Q: What does r²SCAN give for Ba2Ru3O8 (C2/m)?
A: The Néel temperature is 140 K, the Weiss temperature θ_W is -246 K and the speed of the fastest magnons is 38 km/s.

Task: estimate the r²SCAN result for Ca2AgAu2 (Immm).
Answer: electric field gradient V_zz at Au 27.6 ×10²¹ V/m², electric field gradient asymmetry η at the gold nucleus 0.46, modulus of the gold nuclear quadrupole coupling e²Qq/h 365 MHz and position of the highest-frequency peak in the gold NQR spectrum 189 MHz

Task: estimate the r2SCAN+rVV10 with HSE06 band edges result for the C2/c Bi2Se3O10(11-1)/P3121 Te(10-10) heterointerface (remark: this method missed its lab check).
Answer: CBM of Bi2Se3O10 relative to Te 0.92 eV

Q: What does r²SCAN give for NiAu (P4/nmm)?
A: The modulus of the gold nuclear quadrupole coupling e²Qq/h is 30.8 MHz and the position of the highest-frequency peak in the gold NQR spectrum is 15.4 MHz.

Task: estimate the r²SCAN result for CuAl2AsSe2 (I-4m2) (remark: signs depend on the cell's orientation).
Answer: SHG tensor component d31 2.24 pm/V

Task: estimate the r2SCAN with HSE06 band edges result for Mn on Zn's site in Cd3ZnS4 (P-43m) (in the growth that favours it most).
Answer: E_f(q = +3, E_F = E_VBM) 0.63 eV, E_f(q = +2, E_F = E_VBM) 0.01 eV, E_f(q = +1, E_F = E_VBM) -0.20 eV and E_f(q = 0, E_F = E_VBM) 0.00 eV

Task: estimate the DD-RSH-CAM result for niobium on the titanium site in Ba3Ti2O7 (Fmm2) (remark: further charges may be stable).
Answer: E_c − ε(0/+1) 0.68 eV

Task: estimate the r²SCAN result for LaMg6Ag6 (Immm).
Answer: electron population outside the atomic regions per formula unit 0.20

Task: estimate the r²SCAN result for dicopper tin trisulfide (Cc).
Answer: rms displacement u_rms of Cu along [100] at T = 298 K 0.129 angstrom, r.m.s. amplitude of vibration of copper parallel to the b axis at 298 K 0.128 angstrom, r.m.s. amplitude of thermal vibration of Cu along the c-axis at T = 298 K 0.127 angstrom, rms displacement u_rms of Sn along [100] at T = 298 K 0.095 angstrom, r.m.s. amplitude of vibration of tin parallel to the b axis at 298 K 0.096 angstrom and r.m.s. amplitude of thermal vibration of Sn along the c-axis at T = 298 K 0.098 angstrom

Q: What does r2SCAN + spin-orbit coupling give for Ti5Co (P63/mmc)?
A: The m_L(Co) with spins along the c direction is 0.025 μB and the μ_orb of Co (spins ∥ a) is 0.015 μB.

Q: What does r²SCAN give for the 197Au Mössbauer effect in YAgAu (Cmcm)?
A: The electric quadrupole splitting at the gold nucleus is -1.50 mm/s, the electric field gradient V_zz at Au is -13.7 ×10²¹ V/m² and the electric field gradient asymmetry η at the gold nucleus is 0.43.

Q: What does r²SCAN give for the 193Ir Mössbauer spectrum of FeAlIrO6 (P-31c)?
A: The electric quadrupole splitting at the iridium nucleus is 1.16 mm/s, the electric field gradient V_zz at Ir is 7.51 ×10²¹ V/m² and the electric field gradient asymmetry η at the iridium nucleus is 0.00.

Q: What does r2SCAN+rVV10 give for the 197Au Mössbauer spectrum of AuInZrTe3 (Cmcm)?
A: The electric quadrupole splitting at the gold nucleus is 0.36 mm/s, the electric field gradient V_zz at Au is 3.31 ×10²¹ V/m² and the electric field gradient asymmetry η at the gold nucleus is 0.44.

Task: estimate the r2SCAN+rVV10 result for the 197Au Mössbauer spectrum of NaAuTe2 (P21/c).
Answer: electric quadrupole splitting at the gold nucleus 2.72 mm/s, electric field gradient V_zz at Au 25.5 ×10²¹ V/m² and electric field gradient asymmetry η at the gold nucleus 0.17

Q: What does r2SCAN shifted to the HSE06 gap give for Na2CrF8 (C2/m)?
A: The refractive index along the b axis at 589 nm is 1.65, the n (λ = 589 nm, E at 27° to a) is 1.75 and the n (λ = 589 nm, E at 51° to c) is 1.86.

Task: estimate the r2SCAN + spin-orbit coupling result for arsenic triselenide (P-1).
Answer: ratio of electrical conductivity to relaxation time at 600 K without doping 7.6e-06 ×10¹⁸ per Ω m s